corundum (Al$_{2}$O$_{3}$), pair made of a Zn atom occupying an Al lattice site and a Mg atom occupying an Al lattice site (ZnAl–MgAl), charge +1, spin 3/2, about C1 symmetry, nucleus: O with 3 Al at 1.84 to 1.96 Å and 1 Zn at 1.93 Å, 6.58 Å from the atom with the most spin; r2SCAN on HSE06 geometries; C$_{Q}$(¹⁷O): -4.43 MHz; net spin within the atom's Voronoi cell: 0.165 electrons
CuAu-ordered Ga$_{0.5}$Al$_{0.5}$As, I atom occupying an As lattice site (IAs), ordered alloy; HSE06; I–Al nearest-neighbour bond length for charge +2: 2.78 Å; off-centre displacement of the I atom at charge +2: 0.02 Å; I–Al nearest-neighbour bond length for charge 0: 2.74 Å; off-centre displacement of the I atom at charge 0: 0.14 Å
bare Ta(110), ordered monolayer of the amine C4H11N (R-NH2 → RNH2*, R = butyl), 3.72 molecules per nm², 2 per cell; r2SCAN+rVV10 on rev-vdW-DF2 geometries (remark: this kind of calculation missed its lab check; such changes were mostly too negative); work function difference (coated minus uncoated): -2.77 eV
MgO, pair made of an O-site vacancy and a B atom occupying a Mg lattice site (VO–BMg), charge 0, spin 1/2, about Cs symmetry, nucleus: Mg with 5 O at 2.05 to 2.13 Å and 1 B at 2.48 Å, 2.48 Å from the atom with the most spin, mean of 2 alike; DD-PBE0 on HSE06 geometries (remark: the isotropic part lacks core polarization); ²⁵Mg isotropic hyperfine coupling constant: -9.58 MHz; b(²⁵Mg) = (A∥ − a)/2: -0.93 MHz
Si(111), with one H on each top Si atom, surface Si atom (bonded to 3 Si, and to O of the adsorbate; level with the adsorbate-free surface's top heavy atom) beside reacted acetone (turned into C3H7O (with H from the slab, on Si)), coverage 0.87 per nm²; r2SCAN ΔSCF on r2SCAN+rVV10 geometries (remark: other products may be lower); Si 2p3/2 BE (vs. E$_{vac}$ of the adsorbate-free surface, one-point calibration to experiment): 104.70 eV; silicon 2p3/2 core-electron binding energy shift (ΔCEBE) from the same level in the substrate: 0.71 eV; Si 2p3/2 BE shift from the substrate line (initial-state part only): 0.36 eV; ΔBE_final(Si 2p3/2) vs. substrate peak: 0.35 eV
O-vacancy complex with 2 N in place of 2 neighboring O, near the interface between amorphous SiO$_{2}$ and the amorphous InGaZnO$_{4}$ beneath it, 0.3 Å into the a-SiO$_{2}$ from interface 1; TASK (remark: one site in one model; one charge is only metastable; involves a charge at which two N have bonded as N2 or its anion; the defect moves or rebonds away from this site; includes a wider rearrangement of the stack; an unsure charge correction; the same calculation in HSE06 missed its lab check); ε(+5/+4) − E$_{VBM}$, a-InGaZnO$_{4}$: -0.04 eV
SiC (P63mc), Ni on Si's site at the C core of the Frank partial of vacancy type, 4H polytype, Burgers vector 1/4[0001], line along ⟨11-20⟩, fault plane (0001), lowest core structure found, one defect per 12.3 Å of line; r2SCAN (remark: this method missed its lab check in Si; the core shifts or is rebuilt, so it depends on the defects' spacing); segregation energy to the dislocation with E$_{F}$ at VBM + 0.57 eV, sign chosen so that positive means attraction: 2.76 eV; segregation energy to the dislocation with E$_{F}$ at VBM + 1.74 eV, sign chosen so that positive means attraction: 1.83 eV
tetragonal GeO$_{2}$, Pd atom occupying a Ge lattice site (PdGe), total magnetization (μB): 0 for q = 0, 1 for q = -1; HSE06 (remark: such barriers missed their lab check, and real ones can be far lower); classical electron capture barrier at charge 0 from the configuration coordinate diagram: 0.01 eV; Marcus barrier for conduction-band electron capture by the 0 charge state: 0.01 eV; classical activation energy for hole capture at charge -1, from the CC diagram: 0.93 eV; Marcus hole-capture barrier, q = -1: 0.76 eV